First-principles data

Q: What does PET-OMat-S (machine-learned potential) give for a neutral V_{Al} center (9-fold site) in CoAl5 in I4/mcm, tetragonal (24-atom cell, Al-rich)?
A: The defect formation enthalpy ΔHf is 1.35 eV.

Q: What does DFT (r2SCAN) give for a neutral Se_{Te} center (site 1 of 2) in Ge6S3SeTe2 in P1, triclinic (24-atom cell, from the pure elements) (remark: doubtful: it includes the strain energy of another functional's geometry)?
A: The defect formation enthalpy ΔHf is -0.52 eV.

Task: estimate the DFT-PBEsol result for a neutral V_{Ta} center in TaAgS2 in P6_3/mmc, hexagonal (32-atom cell, from the pure elements).
Answer: defect formation enthalpy ΔHf 4.96 eV

Q: What does DFT-PBEsol give for a neutral V_{Pt} center (site 1 of 5) in La2Pt8P in Cm, monoclinic (33-atom cell, from the pure elements)?
A: The defect formation enthalpy ΔHf is 1.66 eV.

Task: estimate the DFT (r2SCAN) result for a neutral Cl_{i} center in KNiRhCl6 in P312, trigonal (27-atom cell, from the pure elements).
Answer: defect formation enthalpy ΔHf 0.98 eV

Task: estimate the rev-vdW-DF2 result for a neutral V_{Mg} center (site 1 of 2) in Mg3Pb4Se7 in C2/m, monoclinic (42-atom cell, from the pure elements) (remark: doubtful: it includes the strain energy of another functional's geometry).
Answer: defect formation enthalpy ΔHf 2.98 eV

Q: What does DFT (r2SCAN) give for a neutral Ga_{Zn} center (site 3 of 3) in La2Zn4GaAl3 in P-4m2, tetragonal (30-atom cell, from the pure elements)?
A: The defect formation enthalpy ΔHf is -0.22 eV.

Q: What does DFT (LDA) give for a neutral V_{C} center in KBC4N4 in I4_1/a, tetragonal (40-atom cell, from the pure elements) (remark: doubtful: it includes the strain energy of another functional's geometry)?
A: The defect formation enthalpy ΔHf is 2.64 eV.

Task: estimate the PET-OMat-S (machine-learned potential) result for a neutral V_{N} center (site 4 of 4) in ordered Ga0.25Al0.75N in Cc, monoclinic (32-atom cell, from the pure elements).
Answer: defect formation enthalpy ΔHf 3.95 eV

Task: estimate the DFT-PBEsol result for a neutral V_{Ge} center (site 2 of 3) in Ti3Nb3Ge4 in Amm2, orthorhombic (40-atom cell, from the pure elements).
Answer: defect formation enthalpy ΔHf 3.09 eV

Task: estimate the DFT (r2SCAN) result for a neutral V_{Te} center (4-fold site) in RuFeTe4 in P2/m, monoclinic (24-atom cell, from the pure elements).
Answer: defect formation enthalpy ΔHf 3.30 eV

Task: estimate the r²SCAN+rVV10 result for a neutral Fe_{Mo} center in KFeMo2O8 in P-3, trigonal (36-atom cell, from the pure elements).
Answer: defect formation enthalpy ΔHf 5.48 eV

Task: estimate the r²SCAN+SOC result for a neutral B vacancy in La2Ir5B4 in Fmmm (33-atom cell, from the pure elements) (remark: doubtful: it includes the strain energy of another functional's geometry).
Answer: defect formation enthalpy ΔHf 1.08 eV

Task: estimate the hybrid DFT (HSE06) result for a neutral V_{Ag} center in Ba3MgAg2 in P4/mmm, tetragonal (24-atom cell, from the pure elements) (remark: doubtful: it includes the strain energy of another functional's geometry).
Answer: defect formation enthalpy ΔHf 0.56 eV

Task: estimate the PET-OMat-S (machine-learned potential) result for a neutral Al_{Fe} center (site 1 of 3) in Fe2Pt3Al in Cmmm, orthorhombic (36-atom cell, from the pure elements).
Answer: defect formation enthalpy ΔHf -1.72 eV

Q: What does PET-OMat-S (machine-learned potential) give for a neutral V_{Br} center (site 1 of 3) in AgPbBr3 in Pm, monoclinic (35-atom cell, from the pure elements)?
A: The defect formation enthalpy ΔHf is 2.15 eV.

Q: What does DFT-PBEsol give for a neutral O vacancy in Cs3SO4F in P-43m (36-atom cell, from the pure elements)?
A: The defect formation enthalpy ΔHf is 3.18 eV.

Task: estimate the r²SCAN+D4 result for a neutral V_{Bi} center in BiSBr in P2_1/m, monoclinic (24-atom cell, from the pure elements).
Answer: defect formation enthalpy ΔHf 3.30 eV

Task: estimate the DFT-PBEsol result for a neutral Ba vacancy in Ba2Au in I4/mmm (27-atom cell, Ba-rich).
Answer: defect formation enthalpy ΔHf 1.12 eV

Q: What does PET-OMAD-S (machine-learned potential) give for a neutral Si-on-Au antisite in YAuSi in P-6m2 (36-atom cell, from the pure elements)?
A: The defect formation enthalpy ΔHf is 0.33 eV.

Q: What does BEEF-vdW give for a neutral Al_{Cu} center in Ti4CuAl in P4/mmm, tetragonal (24-atom cell, from the pure elements)?
A: The defect formation enthalpy ΔHf is -0.32 eV.

Q: What does DFT (r2SCAN) give for a neutral O interstitial in NaAlPO4F in C2/c (48-atom cell, from the pure elements)?
A: The defect formation enthalpy ΔHf is 2.50 eV.

Task: estimate the PET-MAD-S 1.6 (machine-learned potential) result for a neutral V_{Au} center in Sc4AuSeS2 in P2/m, monoclinic (32-atom cell, from the pure elements).
Answer: defect formation enthalpy ΔHf 1.56 eV

Q: What does PET-MAD-S 1.6 (machine-learned potential) give for a neutral Ge_{i} center in ordered Sn0.5Ge0.1Si0.4 in Cm, monoclinic (30-atom cell, from the pure elements)?
A: The defect formation enthalpy ΔHf is 2.66 eV.

Task: estimate the DFT-PBEsol result for a neutral V_{Co} center (next to 8 Co and 4 Ir) in TiIrCo6 in P4/mmm, tetragonal (32-atom cell, from the pure elements).
Answer: defect formation enthalpy ΔHf 1.87 eV

Q: What does TM give for a neutral V_{Sb} center (site 2 of 2) in Ga7As5Sb2 in P1, triclinic (28-atom cell, from the pure elements) (remark: doubtful: it includes the strain energy of another functional's geometry)?
A: The defect formation enthalpy ΔHf is 2.70 eV.

Q: What does BEEF-vdW give for a neutral P_{i} center in In3Ga2Al3P8 in Pm, monoclinic (32-atom cell, from the pure elements) (remark: doubtful: it includes the strain energy of another functional's geometry)?
A: The defect formation enthalpy ΔHf is 3.22 eV.

Task: estimate the SG4 result for a neutral Zn-on-Mg antisite in Ca5MgZn2 in Fmmm (32-atom cell, from the pure elements) (remark: doubtful: it includes the strain energy of another functional's geometry).
Answer: defect formation enthalpy ΔHf -0.08 eV

Q: What does DFT-PBEsol give for a neutral As vacancy in La2PAs in P4/mmm (32-atom cell, from the pure elements)?
A: The defect formation enthalpy ΔHf is 3.02 eV.

Q: What does DFT (LDA) give for a neutral Mg interstitial in Mg7Sc in Fm-3m (64-atom cell, Sc-rich) (remark: doubtful: it includes the strain energy of another functional's geometry)?
A: The defect formation enthalpy ΔHf is 1.23 eV.

Task: estimate the DFT (r2SCAN) result for a neutral Br_{Ge} center in Cs2GeBr6 in Fm-3m, cubic (36-atom cell, from the pure elements).
Answer: defect formation enthalpy ΔHf 4.36 eV

Q: What does PET-MAD-S 1.6+D3(BJ) (machine-learned potential) give for a neutral V_{Se} center in MgZn2SSe2 in I-4m2, tetragonal (54-atom cell, from the pure elements)?
A: The defect formation enthalpy ΔHf is 4.26 eV.